Simulation summary

Crystal & Space group & Functional & Static refractive index n(0) & Clamped-ion dielectric permittivity ε(∞) & 589 nm refractive index & Birefringence in the long-wavelength limit & Optical birefringence at 589 nm & Abbe value \\
\hline
GaSnBrCl$_2$ & P2$_1$/m & r2SCAN+rVV10 shifted to the HSE06 gap & 2.09 & 4.36 & 2.19 & 0.075 & 0.096 & 14 \\
Mg2SnTa2O8 & C2/c & r2SCAN shifted to the HSE06 gap & 2.10 & 4.43 & 2.17 & 0.090 & 0.101 & 22 \\